| Formula | Space group | Case | Functional | Remark | Result | observed |
|---|---|---|---|---|---|---|
| orthorhombic KCaCl3 | Cmcm, #63 | neutral Ca vacancy, 30-atom cell | DFT-HSE06 | doubtful: the cell, or its vacuum, may be too small for this result | computed widest gap near the Fermi level 4.636 eV; computed gap between filled and empty levels 1.681 eV; largest spin moment on one atom 0.389 μB | - |
| TiVO3 | R3c | - | DFT-HSE06 | - | computed widest gap near the Fermi level 1.038 eV; computed gap between filled and empty levels 1.038 eV; largest spin moment on one atom 2.299 μB | - |
| tetragonal CdZnTe2 | P-4m2, #115 | - | DFT-PBEsol | - | computed widest gap near the Fermi level 0.848 eV; computed gap between filled and empty levels 0.848 eV | - |
| monoclinic Rb2Ag4S3 | C2/m, #12 | substitutional Se impurity at the S site (site 2 of 3), 1 in 12 | MS0 | - | computed widest gap near the Fermi level 0.369 eV; computed gap between filled and empty levels 0.369 eV | - |
| WMo3S2Te6 | Pmm2 | neutral S-on-Te antisite (site 2 of 3), 24-atom cell | r²SCAN+rVV10 | - | computed widest gap near the Fermi level 0.505 eV; computed gap between filled and empty levels 0.505 eV | - |
| CaScCuS3 | Cmcm | Cl substituting for S (5-fold site), 1 in 18 | DFT-HSE06 | - | computed widest gap near the Fermi level 1.780 eV; computed gap between filled and empty levels 0.000 eV | - |
| orthorhombic Tl2O2ClBr | Pmm2, #25 | substitutional Te impurity at the Br site, 1 in 4 | r²SCAN+D3(BJ) | - | computed widest gap near the Fermi level 0.554 eV; computed gap between filled and empty levels 0.554 eV | - |
| tetragonal HfZrO4 | I4_1/amd, #141 | - | GW (G0W0@r²SCAN) | - | computed widest gap near the Fermi level 5.092 eV; computed gap between filled and empty levels 5.092 eV | - |
| Mg6SnO8 | Fm-3m | Cu substituting for Mg, 1 in 24 | DFT-PBEsol | doubtful | computed widest gap near the Fermi level 2.141 eV | - |
| hexagonal Bi2Si3O9 | P6_3/m, #176 | - | HSEsol | - | computed widest gap near the Fermi level 4.998 eV; computed gap between filled and empty levels 4.998 eV | - |
| monoclinic LaAl3O6 | C2/c, #15 | substitutional Hf impurity at the La site, 1 in 4 | DFT-HSE06 | - | computed widest gap near the Fermi level 4.591 eV; computed gap between filled and empty levels 0.793 eV; net spin moment of the cell 1 μB | - |
| tetragonal BiOCl | - | neutral O vacancy, 24-atom cell | rev-vdW-DF2 | - | computed widest gap near the Fermi level 1.605 eV; computed gap between filled and empty levels 1.605 eV | undoped BiOCl (matlockite (PbFCl type), P4/nmm): band gap = 3.4 eV (approximate) |